Simulation summary

| formula | space group | case | theory | remark | result | lab value |
|---|---|---|---|---|---|---|
| MnTe2 | Fd-3m | (001) surface, 10.9 Å film | PBE | - | electron work function 4.91 eV | - |
| L12 TiPt$_{3}$ | - | (1 1 1) face, 6.8 Å thick film | optB88-vdW | doubtful: it includes the strain energy of another functional's geometry | surface energy per unit area 2.10 J/m² | - |
| AgPb | Pm$\bar{3}$m, #221 | (1 1 0) face, 10.3 Å thick film | PBEsol | doubtful: it includes the strain energy of another functional's geometry | surface energy per unit area 0.57 J/m² | - |
| SbVO4 | P4/nbm | - | PBEsol | doubtful | theoretical band gap 0.15 eV | - |
| Cd3Hg2S2Te3 | Cm | - | SevenNet-0 (machine-learned potential) | - | mean atomic volume 32.3 Å^3/atom | - |
| Al$_{4}$HfZrC$_{5}$ | R3m, #160 | - | PBE | - | N(E) within ~0.4 eV of E$_{F}$ 0.151 states/eV per atom | - |
| In$_{2}$BAs$_{3}$ | P3m1, #156 | - | PBE | doubtful: it includes the strain energy of another functional's geometry | heat of formation 0.15 eV/atom | - |
| spinel magnesium thioaluminate | - | neutral Al antisite on the Mg site, 28-atom cell, chemical potentials of the pure elements | PBEsol | - | E$_{f}$ 1.79 eV | - |
| WMoO$_{6}$ | Pm, #6 | atomically thin sheet, 2-layer | r2SCAN | - | conduction-band effective mass 0.56 m_0 | - |
| MgZn2O3 | P3m1 | neutral Li interstitial, 48-atom cell, from the pure elements | PBE+D3 | doubtful: it includes the strain energy of another functional's geometry | E$_{f}$ -0.27 eV | - |
| Sr$_{2}$HfZrN$_{4}$ | C2/m, #12 | - | PBEsol | - | mean atomic volume 14.1 Å^3/atom | - |
| NiCuAl | P3m1, #156 | - | PBEsol | - | heat of formation -0.14 eV/atom | - |
| Fe$_{5}$Co | Cmmm, #65 | (0 1 0) face, 6.0 Å thick film | PBE | - | electron work function 4.84 eV | - |
| tin dioxide | P3$_{1}$21, #152 | (0001) face, 12.8 Å thick film | PBEsol | - | ionisation energy 7.41 eV | SnO2 (P42/mnm): ionisation energy = 7.9 eV |
| Al$_{4}$P$_{3}$As | R3m, #160 | (11$\bar{2}$0) face, 5.9 Å thick film | PBE | - | electron affinity 5.11 eV | - |
| InGa$_{2}$Sb$_{3}$ | I$\bar{4}$m2, #119 | (1 0 0) face, 8.8 Å thick film | r2SCAN | - | ionisation energy 4.69 eV | - |